Calculated properties

At the transition-state theory on ωB97M-V//r2SCAN+rVV10 with a CCSD(T) cluster correction level, the reaction O-SiCl3* + H → O-SiCl2* + HCl (ligand's removal by a hydrogen atom; following O-H* + SiCl4 → O-SiCl3* + HCl; the grafted Si is bonded to one O of the surface) on α-cristobalite SiO2(101) with 4.9 single silanols per nm² (1.63 nm² cell) (remark: not checked against measurements) shows a log10 of the reaction rate per free site in s⁻¹ from the gas at 1 Torr and 100 °C of -6.9, a log10 of the reaction rate per free site in s⁻¹ from the gas at 1 Torr and 200 °C of -4.2, a log10 of the reaction rate per free site in s⁻¹ from the gas at 1 Torr and 300 °C of -2.5 and a log10 of the reaction rate per free site in s⁻¹ from the gas at 1 Torr and 400 °C of -1.3.

According to LAK on r2SCAN geometries, Si3Ge (P-4m2) doped with gallium to 7.5×10²⁰ cm⁻³ (6.25% of the germanium sites) (chemically ordered alloy, periodic neutral impurities, r2SCAN lattice of the undoped host, spin-orbit coupling neglected) (remark: not checked against measurements) has a band velocity at the Fermi surface normalized to the undoped band's (corrected for the dopant array's band folding) of 0.99, a spectral weight of the unfolded band at the Fermi surface of 93 %, a gallium admixture in the band at the Fermi energy of 5.3 % and a host band weight on the substitution site before doping (at the Fermi surface) of 2.1 %.

At the r2SCAN+rVV10 level, an N dangling bond (backed by two Si) near the interface of Si3N4 on the polar faces of GaN (2.4 Å into the amorphous Si3N4 from interface 2, the N face, (000-1), of GaN against Si3N4, total charge 0, reaction: N• + H2 → N-H + H) (remark: one path at one site in one model; the released atom ends up bonded, not free; not checked against measurements) shows a relative energy of the initial state (zero: separated neutral dangling bond and H2 gas molecule) of 0.24 eV, an apparent reaction barrier measured from the isolated neutral dangling bond and gaseous H2 of 1.15 eV and a reaction energy at infinite separation of reactants and products of 0.52 eV.

According to ωB97X-D3(BJ), gaseous InHCl2 (name: dichlorohydridoindium) has an In–H distance of 1.689 angstrom, a distance from central In to ligand Cl of 2.304 angstrom, a Cl–In–Cl interatomic angle of 112 deg and a Cl–In–H angle of 124 deg.

At the RPBE//r2SCAN+rVV10 level, initially bare cubic TaN(100), after replacing 10.4 N per nm² by O (0.77 nm² cell) (remark: a rebuilt layer, which a real surface needn't reach; the starting surface has a lower form) shows a WF of 4.91 eV and a ΔΦ relative to the unmodified surface of 1.96 eV.

According to RPBE on rescaled rev-vdW-DF2 geometries, a single sulfur solute atom on a substitutional site 1.8 Å below the (100) surface of rhodium (S moves off-site on relaxation) (remark: the same calculation in rev-vdW-DF2 missed its lab check on pure metals; metastable, as the impurity lies over 1 eV lower away from the site) has a S-for-Rh substitutional energy with μ(S) = E(H2S, gas) − E(H2, gas) and μ(Rh) = E(solid Rh) per atom of 0.49 eV and an energy of segregation from the corresponding site 3.7 Å deep to this site (negative if favorable) of -1.11 eV.

At the HSE06-D3(BJ)//r2SCAN+rVV10 level, the reaction Al* + 3 F* + 2 Hhfac(g) → Al vacancy + AlF(hfac)2(g) + 2 HF(g) at a top Al atom (originally bonded to 2 O and 2 F) on amorphous Al2O3 (7.2 F nm⁻²) (1.11 nm² supercell) (remark: r2SCAN+rVV10 missed its lab check on which materials etch; one patch of a glass that a learned potential made; the surface is metastable, as it has a lower form) shows an overall reaction energy per atom removed of 2.18 eV.

According to ωB97M-V//r2SCAN+rVV10, the etch step (*N)2(*NH)Si(NH2) + HF(g) + NH3(g) → (*N)(*NH)SiF(NH2) + *NH + NH3(g) (HF breaking the Si-N back bond (to *N), with NH3 as the proton's relay) on β-Si3N4(0001) with surface densities of 6.0 NH2/nm² and 6.0 NH/nm² (1.50 nm² supercell) (remark: r2SCAN+rVV10 missed its lab check on barriers) has an Ea from the adsorbed state of 1.68 eV and a transition state energy with respect to the separated reactants of 0.61 eV.

At the r2SCAN on r2SCAN+rVV10 geometries level, an I atom (bonded to H, and to 2 Ru of the surface) of intact adsorbed HI on bare RuAl(110) (coverage 1.00 per nm²) (remark: at best metastable, as a reacted form is lower) shows an atoms-in-molecules (AIM) charge on I in the ground state of 0.15 e, a net Bader charge of the core-ionized iodine atom, core-hole charge included of 0.21 e and a screening electrons gained by the adsorbate with the core hole (Bader count, which overstates charge transfer) of 0.90.

At the DLPNO-CCSD(T)/CBS//B3LYP-D4 plus ωB97M-V/SMD solvation level, the aqueous cleavage of the Si-Cl bond of SiCl3-Cl by water (3 further explicit waters, in pure water, associative path) (remark: this method missed its lab check; the change with temperature is unreliable) shows a log10 of the pseudo-first-order Eyring rate constant per bond in s⁻¹ at 80 °C in pure water of 4.1 and a log10 of the pseudo-first-order Eyring rate constant per bond in s⁻¹ at 160 °C in pure water of 4.4.

According to r²SCAN, an O atom (bonded to 1 In, 1 Ga and 2 Zn at 1.84 to 2.33 Å) in amorphous In-Ga-Zn oxide (In:Ga:Zn = 2:1:2) (defect-free, quenched sample 4) (remark: such values missed their lab check; a learned potential made the glass) has a C_Q(¹⁷O) of -3.88 MHz and an asymmetry parameter of the nuclear quadrupole interaction of 0.56.

According to scalar-relativistic r2SCAN, an isolated P⁰–Sc⁰ atom pair (lowest of the calculated electronic states) has a splitting between the two lowest-energy electron configurations found (R = 1.6 Å) of 0.01 eV, a splitting between the two lowest-energy electron configurations found (R = 1.8 Å) of 0.52 eV and a splitting between the two lowest-energy electron configurations found (R = 2 Å) of 0.71 eV.